Computed values

Crystal & Symmetry & System & Functional & Remark & Result \\
\hline
diamond-cubic Ge & #227 & (Al_Ge + N_Ge) complex, net magnetization 0 μB (q = 0), 1 μB (q = -1) & DD-r2SCAN & one charge is never the lowest (negative U) & transition level above valence band (0/-1) 0.45 eV; transition level below conduction band (0/-1) 0.25 eV \\
pristine Ir(111) & - & band of the antisymmetric N-C stretch of CH3 bonded to N (mixed with the rock of CH3 bonded to N; the lower in wavenumber of 2 such; 3 modes per cell) at the reacting site after the step Hf(NMe2)4 → Hf(NMe2)3* + NMe2*, A_cell = 1.0 nm² & GGA-PBEsol & the product may have lower forms & mean length of the stretching bonds 1.461 Å \\